Simulation summary

compound	symmetry	system	functional	remark	result
amorphous In-Ga-Zn oxide (In:Ga:Zn = 5:1:3)	-	H on metal at an O vacancy holding one H (charge -1; with two electrons trapped on metals)	r2SCAN	such values missed their lab check, which had only other elements; a learned potential made the glass; most sites may ionize in a larger cell; most sites are probably less stable than at charge +1	arithmetic mean of the ²H C_Q magnitudes at 6 sites 0.065 MHz; minimum magnitude of the ²H quadrupolar coupling constant C_Q over 6 sites 0.035 MHz; highest absolute value of C_Q(²H) across 6 sites 0.086 MHz; 1σ width of the distribution of ²H quadrupolar coupling (C_Q) magnitudes over 6 sites 0.022 MHz
single gas-phase pair of neutral S and Tl atoms	-	lowest electronic state found, relative to the separate atoms	scalar-relativistic LDA	not checked against measurements; lacks spin-orbit coupling, which matters here	interaction potential at an internuclear distance of 1.6 Å 7.217 eV; interaction potential at an internuclear distance of 1.8 Å 0.091 eV; interaction potential at an internuclear distance of 2 Å -2.780 eV; interaction potential at an internuclear distance of 2.2 Å -3.693 eV
low quartz (SiO2)	-	Si-site Ir (Ir_{Si}), in its lowest form at each charge	r2SCAN	not checked against measurements	transition level ε(+/0) measured from the VBM 1.66 eV; ∂(ε(+1/0) − E_VBM)/∂P 214 meV/GPa; pressure coefficient of the depth of the (+1/0) charge transition level below the conduction band edge -120 meV/GPa
amorphous InGaZnO4	-	Zn atom (bonded to 4 O at 1.90 to 2.14 Å), defect-free, quenched sample 2	HSE06 on r2SCAN geometries	such values missed their lab check; a learned potential made the glass	⁶⁷Zn NMR quadrupolar coupling parameter C_Q -25.3 MHz
N solute at the Σ3 (112)[1-10] STGB in fcc Rh	-	one solute atom per 0.71 nm²	r2SCAN	this method missed its lab check	E_seg,min (from a bulk Rh interstitial site, negative if bound) -0.79 eV
WSi2	I4/mmm	C11b structure, under a constant hydrostatic tension of 2 GPa, in tension along [100], other stresses relaxed, stress and strain counted from the hydrostatic state	r2SCAN	-	interatomic distance for the most elongated Si–Si neighbor pair under 12.5% tensile strain 2.742 Å
4H-SiC	-	Si-site Mg adjacent to a H interstitial (Mg_{Si}–H_{i}), 4H polytype, charge 0, spin 1/2, on the quasi-cubic site of Si, about C1 symmetry, nucleus: C with 4 Si at 1.88 to 1.90 Å, 2.84 Å from the atom with the most spin	HSE06	-	isotropic ¹³C hyperfine coupling constant 12.3 MHz; b(¹³C) (where A∥ = a + 2b) 10.5 MHz; Voronoi spin population of the atom 0.091 electrons; integrated s spin density inside the atomic PAW sphere 0.004 electrons; p-orbital spin population in the atom's PAW sphere 0.057 electrons
gas-phase ligand-exchange reaction HfF4 + SiH2Cl2 → HfHF3 + SiHCl2F	-	-	PW6B95-D3(BJ)//ωB97X-D3(BJ)	not checked against measurements	TS enthalpy at 298 K relative to separated reactants (singlet pathway, step 2 of 2) 56.7 kJ mol⁻¹
SiCl4 adsorbed on Mo/Si-terminated tetragonal MoSi2(110)	-	-	detailed balance with unit sticking on optB88-vdW//rev-vdW-DF2	the same calculation in rev-vdW-DF2 missed its lab check on binding energies	lg(k_des/s⁻¹) at T = 200 °C -3.3; lg(k_des/s⁻¹) at T = 300 °C -0.1; lg(k_des/s⁻¹) at T = 400 °C 2.2
amorphous In-Ga-Zn-O (In:Ga:Zn = 4:2:3)	-	O atom (bonded to 3 In and 1 Zn; 3.79 Å from the defect) at an O vacancy (charge +2; the missing O was bonded to 1 In, 1 Ga and 1 Zn; nearest metals Zn at 2.1 Å, Ga at 2.4 Å, In at 2.5 Å, In at 3.0 Å and Zn at 3.0 Å)	r2SCAN	such values missed their lab check; a learned potential made the glass	¹⁷O quadrupole coupling constant (C_Q) 3.94 MHz; EFG asymmetry parameter η 0.23
yttrium and niobium co-doped HfO2, monoclinic P21/c polymorph, 6.25% and 6.25% of cation sites respectively	-	clamped to the polar phase's (001) plane at 0% biaxial strain, in its own lowest orientation, one quasi-random Hf28Y2Nb2O64 cell	r2SCAN+rVV10	-	effective coordination number of Y 6.7; mean bond length of yttrium atoms 2.244 Å; effective coordination number of Hf 6.7; mean bond length of hafnium atoms 2.126 Å; effective coordination number of Nb 6.5; mean bond length of niobium atoms 2.042 Å
Mg at the Σ3 (112)[1-10] symmetric tilt grain boundary in fcc Cu	-	one solute atom per 0.63 nm²	RPBE	only its sign in r2SCAN was checked against measurements	Rice-Wang strengthening energy per solute atom (positive = strengthening, negative = embrittling), solute in its most stable site on either fracture surface -0.15 eV
AlMo3	Pm-3n	F at a vacancy trap on the Mo sublattice, F next to 1 Al and 2 Mo	PBEsol on rescaled r2SCAN geometries	not checked against measurements	interstitial F–vacancy binding energy without zero-point correction (positive = attractive) 3.20 eV; E_b(F–vacancy) for interstitial F (positive = bound, incl. r²SCAN ZPE) 3.24 eV
reaction 3 Pt(MeCp)(CH3)3(g) + SiHCl3(g) → Pt3Si(s) + 3 cyclo[C(CH2)CHCHCHCH](g) + 2 C2H4(g) + 5 CH4(g) + 3 HCl(g)	-	-	ωB97M-V with measured sublimation enthalpies and rev-vdW-DF2's formation energy of the solid	this method missed its lab check	ΔH_rxn(298 K) -2.59 eV
amorphous In-Ga-Zn-O (In:Ga:Zn = 1:4:1)	-	O atom (neighbours Ga at 1.86 Å (which has 5 O), Ga at 2.05 Å (5 O), In at 2.13 Å (5 O); 1.92 Å from the defect) at an O vacancy (charge +2; the missing O was bonded to 3 Ga; nearest metals Ga at 1.8 Å, Ga at 2.1 Å, Ga at 2.3 Å, In at 2.8 Å and Ga at 3.3 Å)	r2SCAN	such values missed their lab check; a learned potential made the glass; includes a lasting rearrangement of the glass	¹⁷O quadrupole coupling constant (C_Q) 4.55 MHz; EFG asymmetry parameter η 0.68
Si36O75H6 model of amorphous SiO2 with a 1:6 OH-to-Si ratio	-	one Xe atom, at one cell's bottleneck, in a ring of 12 Si and 12 O atoms, centred 2.36 Å from the nearest atom of the undisturbed glass, closest contact Xe to O 2.89 Å	r2SCAN+rVV10	the glass is a bond-switching model	diffusion jump length λ 4.0 Å; largest net host-atom displacement for the hop across the barrier 0.9 Å; diffusion barrier of that individual hop from its less stable site, with coarser settings 0.02 eV; migration energy E_m for that individual jump from its deeper side, computed with coarser settings 1.55 eV
α-AlF3(01-12) at its fivefold site	-	ligand transfer F* + SiHCl(CH3)2 → Cl* + SiHF(CH3)2, which hands Cl to a top Al atom (originally bonded to 5 F), 1.92 nm² cell	r2SCAN+rVV10	-	chlorine-aluminum distance in the transition-state geometry, for the bond that forms 2.27 Å; silicon-fluorine distance in the transition-state geometry, for the bond that forms 1.93 Å; Si-Cl separation at the saddle point (bond broken in the reaction) 2.54 Å; ω_imag at the TS, lower bound on its absolute value 122 1/cm
gas-phase reaction Mo(N(CH3)2)4 → Mo(CH3NCH2)(N(CH3)2)2 + HN(CH3)2	-	-	rev-vdW-DF2//PBE0-D3(BJ)	the same calculation in ωB97M-V missed its lab check on main-group barriers; the saddle lies below the separated products; the products need a change of spin	enthalpy of activation at 298 K for a single step 154.4 kJ mol⁻¹
SiI3CH3(a) → SiI2CH3(a) + I(a) on the Si-terminated (110) face of Mo3Si	-	-	harmonic transition-state theory on r2SCAN+rVV10//rev-vdW-DF2	the same calculation in rev-vdW-DF2 missed its lab check on barriers	log10 k_fwd (s⁻¹) at 200 °C 11.0; log10 k_fwd (s⁻¹) at 300 °C 11.3; log10 k_fwd (s⁻¹) at 400 °C 11.5; log10(k_rev/s⁻¹) at 300 °C, per site at unit coverages 6.0; log₁₀ of the surface reaction probability per collision from the gas phase at 300 °C 0.0
Hf0.5Zr0.5O2:Be (Pca2₁, 3.12% cation-site substitution, 1.56% of O sites vacant for charge balance)	-	(001) film at +2% biaxial strain, one quasi-random Zr16Hf15BeO63 cell	r2SCAN	not checked against measurements	mean static dielectric constant at fixed strain 26.0; out-of-plane static dielectric constant at fixed strain 27.3; average high-frequency dielectric constant ε_∞ 4.76; clamped static relative permittivity along a (long axis) 20.9; constant-strain static dielectric constant, b-axis component 29.8; clamped static relative permittivity along the polar axis c 27.3
HfO2:Sr (Pca2₁, 3.12% cation-site substitution, 1.56% of O sites vacant for charge balance)	-	(111) film at +1% biaxial strain, one quasi-random Hf31SrO63 cell, single domain, axis 1 the long one and 3 along the polarization as counted from fluorite	LDA	not checked against measurements	stress-form piezoelectric constant (e33) -1.33 C/m²; stress-form piezoelectric constant (e31) -1.33 C/m²; stress-form piezoelectric constant (e32) -1.43 C/m²; stress-form piezoelectric constant (e15) -0.21 C/m²; stress-form piezoelectric constant (e24) 0.63 C/m²
amorphous In-Ga-Zn-O (In:Ga:Zn = 10:1:1)	-	Ga atom (neighbours O at 1.81, 1.85, 1.85 and 1.92 Å; nearest metal Zn at 2.75 Å; 3.08 Å from the defect) at interstitial H (charge 0; as H on metal; nearest metals Zn at 1.8 Å, In at 2.4 Å, Ga at 2.7 Å, In at 3.0 Å and Ga at 3.1 Å)	r2SCAN	a learned potential made the glass; this method's Ga and In couplings were 30 to 70% too small in two measured radicals; the isotropic part lacks core polarization; this form is never the stable one in HSE06	a_iso for ⁶⁹Ga -34.5 MHz; smallest-magnitude principal component of the ⁶⁹Ga HFC tensor -33.0 MHz; principal value of A(⁶⁹Ga) with the second-largest magnitude -34.9 MHz; principal ⁶⁹Ga HFCC (largest in magnitude) -35.5 MHz
the aqueous cleavage of the Si-O bond of SiF2-O in the ring SiF2O(SiH2O)3 (a cluster model of SiO2) by water	-	3 further explicit waters, in pure water, associative path	r2SCAN-D4/SMD//B3LYP-D4	this method missed its lab check	ΔG of the product complex vs. separated reactants (25 °C) 17.1 kJ mol⁻¹
amorphous In-Ga-Zn-O (In:Ga:Zn = 1:1:2)	-	O atom (neighbours Ga at 1.85 Å (which has 4 O), Zn at 1.98 Å (3 O), Zn at 2.01 Å (4 O), Zn at 2.29 Å (4 O); 2.66 Å from the defect) at an O vacancy holding one H (charge -1; as H on metal; the missing O was bonded to 1 In and 2 Zn; nearest metals Zn at 1.6 Å, Zn at 1.9 Å, In at 2.0 Å, Zn at 3.0 Å and Zn at 3.1 Å)	HSE06 ΔSCF on r2SCAN geometries	not checked against measurements; a learned potential made the glass; it may ionize in a larger cell; metals trap two of the electrons, and in HSE06 such forms are almost never as stable as charge +1; without the cell's charged background, about 0.2 eV higher per unit of positive charge	core-electron binding energy shift ΔCEBE of O 1s from the O mean in the defect-free film -0.09 eV
amorphous HfO2 with an initial OH density of 6.7 × 10¹⁴ cm⁻², after adsorbing 1.7 × 10¹⁴ HCl cm⁻²	-	removal of one surface atom as H2O(g), 1.20 nm² cell	RPBE//r2SCAN+rVV10	not checked against measurements; an upper bound; one patch of a glass that a learned potential made	ΔE_rem (minimum over sites found, any ligands supplied by the surface) 0.41 eV
wurtzite AlN with Ca on 8.33% of the cation sites and O on 8.33% of the anion sites	-	stress-free, one quasi-random Al44Ca4N44O4 cell	r2SCAN	the same calculation in r2SCAN+rVV10 missed its lab check	thickness coupling coefficient kt² 8.6 %
pristine W(110)	-	bis(cyclopentadienyl)dihydridomolybdenum adsorbed on a full inhibitor layer of acetylacetone (enol) (bound by Hacac → C5H7O2* + ½ H2; 2.7 per nm²), 1.48 nm² cell, gas at 10 Pa	transition-state theory on optB88-vdW//r2SCAN+rVV10	not checked against measurements; with estimated vibrations	log10 of the fractional coverage of physisorbed or chemisorbed intact molecules in equilibrium with the gas at 250 °C, not counting reactions -7.4
amorphous Ga-Zn-O with Ga:Zn = 2:1	-	O vacancy (charge +1; the missing O was bonded to 3 Ga; nearest metals Ga at 1.8 Å, Ga at 1.9 Å, Ga at 2.7 Å, Ga at 3.4 Å and Zn at 3.4 Å)	HSE06 on r2SCAN geometries	not checked against measurements; a learned potential made the glass; this form is never the stable one in HSE06	standard deviation of the full EPR spectrum due to In, Ga and H hyperfine splittings 70.5 mT; square root of the second central moment of the full EPR spectrum due to In, Ga and H hyperfine interactions without the nucleus contributing most 44.1 mT; normalized participation ratio of the spin density (~170-atom cell) 0.044
reaction cod* → cyclo[CCH2CH2CHCHCH2CH2CH]* + H* on Ru(0001)	-	cod: 1,5-cyclooctadiene	harmonic transition-state theory on RPBE//rev-vdW-DF2	-	log10 k_fwd (s⁻¹) at 200 °C 11.8; log10 k_fwd (s⁻¹) at 300 °C 12.0; log10 k_fwd (s⁻¹) at 400 °C 12.2; log10(k_rev/s⁻¹) at 300 °C, per site at unit coverages 8.1; log₁₀ of the surface reaction probability per collision from the gas phase at 300 °C -5.1
monoclinic Ga2O3	-	O-site As (As_{O}), charge +2, spin 1/2, on the O site with 3 Ga at a mean 1.91 Å, about C1 symmetry, nucleus: O with 3 Ga at 1.84 to 1.98 Å, 2.96 Å from the atom with the most spin	HSE06	this charge is never the stable one	isotropic part of the ¹⁷O hyperfine tensor -39.4 MHz; ¹⁷O anisotropic HFCC A_aniso (A∥ = A_iso + 2A_aniso) -9.97 MHz; e²qQ/h for ¹⁷O 5.59 MHz; EFG asymmetry parameter η 0.48; Voronoi spin population of the atom 0.066 electrons; integrated s spin density inside the atomic PAW sphere 0.005 electrons
amorphous SiBCN with 8 at.% H (Si28B24N54C8H10 model)	-	reaction Si-N + H2O → Si-OH + H-N of one molecule with one Si-N bond, at one 1.86 Å bond picked for a low transition state, with the attacked Si bonded to 3 N and 1 C, and the leaving N to 3 Si at angles of 107° and 119° to the bond, in the product	r2SCAN+rVV10	the glass is a bond-switching model	Bader effective charge of the Si being attacked 3.02 e; partial charge (Bader) on the leaving N -1.93 e; Bader charge on the O atom of the molecule -1.50 e; q_Bader(transferred H) 0.43 e
P at the Ru(0001)/Si-terminated 3C-SiC(111) coincidence interface	-	one solute atom per 0.76 nm², matched at 4:3 surface cells, rotated by 30°, SiC strained by 1.4% and 1.4%	r2SCAN	not checked against measurements; an idealized interface, with no sites tried inside the SiC; includes a transfer of charge that parted faces wouldn't have	free-surface segregation energy, solute on the SiC fracture surface, referenced to a substitutional site in bulk ruthenium (negative if bound) -2.36 eV